DFT results

Crystal; Space group; Case; Theory; Remark; Result; measured
cotunnite-type CaF2; -; neutral F self-interstitial, 48-atom simulation cell; HSE06; -; largest shift of a host atom 0.925 Å; -
ZnTe; F-43m; Pt substituting for Zn, 1 in 16; CAM-B3LYP; doubtful: the step to a band edge, which was taken from another method's bands, may not hold here; "calculated widest gap near the Fermi level 2.695 eV; calculated gap between filled and empty levels 2.695 eV"; undoped ZnTe (sphalerite, F-43m): band gap = 2.25 eV (at Γ)
Sn3SbBi3; P-1; -; r2SCAN; -; density of states within about 0.4 eV of the Fermi level 0.514 states/eV per atom; -
RhAsS; Pca21; (010) surface, 11.5 Å film; r2SCAN; -; calculated band gap 0.4 eV; bulk RhAsS (phase not stated): band gap = 1.2 eV